UFe8Al4 (space group C2/m), neutral Al-on-Fe antisite (site 2 of 2), 26-atom cell
functional: GGA-PBEsol
remark: doubtful
mean outward shift of the defect site's first shell of neighbours: 0.033 Å
largest shift of a host atom: 0.450 Å

Au3Ag (space group Pmm2), neutral Ag vacancy, 32-atom cell
functional: r²SCAN
mean outward shift of the defect site's first shell of neighbours: -0.042 Å
largest shift of a host atom: 0.080 Å

HfNi4P2 (space group P42/mnm), neutral P vacancy, 28-atom cell
functional: r²SCAN
mean outward shift of the defect site's first shell of neighbours: -0.049 Å
largest shift of a host atom: 0.220 Å

GeSi (space group No. 5), neutral vacant Si site (site 1 of 3), cell size N_atoms = 30
functional: r²SCAN
mean outward shift of the defect site's first shell of neighbours: -0.246 Å
largest shift of a host atom: 0.373 Å

AuCa3Ge2Sn3 (space group No. 157), neutral vacant Sn site, cell size N_atoms = 27
functional: r²SCAN
remark: doubtful: the result may have an error that comes from the set-up or the analysis
mean outward shift of the defect site's first shell of neighbours: 0.102 Å

AsCaMgPSr (space group No. 36), neutral Sr-on-Ca antisite, cell size N_atoms = 60
functional: r²SCAN
mean outward shift of the defect site's first shell of neighbours: 0.051 Å
largest shift of a host atom: 0.146 Å

AcCl4K (space group No. 123), neutral vacant Cl site, cell size N_atoms = 24
functional: r²SCAN
mean outward shift of the defect site's first shell of neighbours: -0.031 Å
largest shift of a host atom: 0.074 Å

AsBi2SbSc4 (space group No. 10), neutral vacant Bi site (site 2 of 2), cell size N_atoms = 32
functional: r²SCAN
mean outward shift of the defect site's first shell of neighbours: -0.013 Å
largest shift of a host atom: 0.048 Å

Cu2GeS3TeZn (space group No. 8), neutral vacant Zn site, cell size N_atoms = 32
functional: r²SCAN
mean outward shift of the defect site's first shell of neighbours: -0.075 Å
largest shift of a host atom: 0.342 Å

Ti2TaAl9 (space group Fmmm), neutral Ti vacancy, 36-atom cell
functional: r²SCAN
mean outward shift of the defect site's first shell of neighbours: -0.019 Å
largest shift of a host atom: 0.143 Å

Pt9Ti2Zn (space group No. 123), neutral vacant Ti site, cell size N_atoms = 24
functional: r²SCAN
mean outward shift of the defect site's first shell of neighbours: -0.012 Å
largest shift of a host atom: 0.119 Å

Br2CsIn (space group No. 15), neutral vacant In site, cell size N_atoms = 32
functional: r²SCAN
mean outward shift of the defect site's first shell of neighbours: 0.787 Å
largest shift of a host atom: 1.547 Å